According to RPBE, interstitial F at the metastable form of the coincidence interface of Al-terminated θ-CuAl2(001) with N-terminated WC-type TaN(0001) (one impurity atom per 1.08 nm², near-coincidence match of 3:15 surface cells, in-plane rotation 15°, misfit accommodated by straining TaN 0.1% and -3.7%) (remark: not checked against measurements; an idealized interface, with no sites tried inside the TaN; the clean interface may be only metastable; a lower structure may exist) has an E_seg,min (bulk interstitial reference in CuAl2, negative = bound) of -0.83 eV.
At the r2SCAN level, interstitial B at the Σ5 (310)[001] symmetric tilt grain boundary in θ-CuAl2 (area per solute atom of 0.91 nm²) (remark: not checked against measurements) shows an E_seg,min (bulk interstitial reference in CuAl2, negative = bound) of -0.31 eV.